Simulation summary

When Nb(V) in VMoPtNi (Pmmm, orthorhombic) (1 in 8) is calculated with mBEEF (remark: doubtful: it includes the strain energy of another functional's geometry), the substitution energy is 0.13 eV.

We ran PET-OMat-S (machine-learned potential) on W(V) in V4Al5 (I4/mmm, tetragonal) (1 in 12) and found that its substitution energy is 0.40 eV.

We ran PET-OMat-S (machine-learned potential) on Zr(Ta) (site 2 of 4) in Ta4Nb4AsP7 (Cm, monoclinic) (1 in 8) and found that its substitution energy is -0.57 eV.

When Mg(Sc) in Sc4Ru3In (P4/mmm, tetragonal) (1 in 16) is calculated with PBEsol, the substitution energy is 1.12 eV.

We ran SevenNet-l3i5 (machine-learned potential) on Se(O) in infinite-layer BaCuO2 (1 in 16) and found that its substitution energy is 2.82 eV.

We ran HSE06 on La substituting for Zr in Sr2ZrPbO6 (P21/c) (1 in 4) and found that its substitution energy is 4.70 eV.

We ran r2SCAN+D3(BJ) on P(Te) in Zn4S3Te (Amm2, orthorhombic) (1 in 4) and found that its substitution energy is 0.72 eV.

We ran PBEsol on Br(O) (site 2 of 2) in Ca3WO6 (R-3, rhombohedral) (1 in 24) and found that its substitution energy is 3.56 eV.

When C substituting for N (site 1 of 2) in YHf2N3 (C2/m) (1 in 15) is calculated with MACE-MPA-0 (machine-learned potential), the substitution energy is 1.61 eV.

When Zr(Nb) in Nb3Te4 (P6_3/m, hexagonal) (1 in 12) is calculated with HSE06, the substitution energy is -1.04 eV.

When Al(Sn) in NiAs-type SnCu (1 in 16) is calculated with r2SCAN, the substitution energy is -0.05 eV.

When Ru(Mn) in PtMn (P4/mmm, tetragonal) (1 in 16) is calculated with MACE-MPA-0 (machine-learned potential) (remark: doubtful: it relaxed to a cell whose proportions differ from the given one's by over 8%), the substitution energy is 1.36 eV.

We ran SevenNet-l3i5 (machine-learned potential) on Mn(Ti) in Cr2TiTa2C5 (R3m, rhombohedral) (1 in 4) (remark: not the ground state) and found that its substitution energy is 2.75 eV.

When Ga substituting for Sn in SnGe2Si5 (Amm2) (1 in 4) is calculated with r2SCAN+SOC (remark: doubtful: it includes the strain energy of another functional's geometry), the substitution energy is -0.24 eV.

When As substituting for Si (site 3 of 3) in Ge5Si3C6 (Cm) (1 in 9) is calculated with r2SCAN, the substitution energy is 2.18 eV.

We ran HSE06 on In substituting for Ga (site 1 of 4) in Ga6P2As3Sb (Pmm2) (1 in 12) (remark: doubtful: it includes the strain energy of another functional's geometry) and found that its substitution energy is 0.39 eV.

When Ge(Si) (site 5 of 5) in HfCo2NiSi5 (P3m1, trigonal) (1 in 20) is calculated with HSE06, the substitution energy is 0.49 eV.

When Ru(Nb) in cubic double perovskite Sr2AlNbO6 (1 in 4) is calculated with r2SCAN, the substitution energy is 6.88 eV.

When Nb(Ti) (site 2 of 2) in TiTaRu2 (Cmmm, orthorhombic) (1 in 6) is calculated with SCAN+rVV10 (remark: doubtful: it includes the strain energy of another functional's geometry), the substitution energy is 1.46 eV.

We ran r2SCAN+rVV10 on Cr(Al) in γ-TiAl (1 in 16) and found that its substitution energy is 1.49 eV.

When Ti(Sc) in Sc2C (P-3m1, trigonal) (1 in 18) is calculated with vdW-DF-cx (remark: doubtful: it includes the strain energy of another functional's geometry), the substitution energy is -0.01 eV.

We ran PET-OMat-S (machine-learned potential) on Y(Nb) in A15 Nb3Al (1 in 24) and found that its substitution energy is 1.08 eV.

When In(Zn) in BaSr4Zn (P4/mmm, tetragonal) (1 in 4) is calculated with MACE-MPA-0 (machine-learned potential), the substitution energy is -0.55 eV.

When Bi substituting for Se in a sheet of Mo2SSeTe2 (1 in 6) is calculated with LDA (remark: doubtful: it includes the strain energy of another functional's geometry), the substitution energy is 2.26 eV.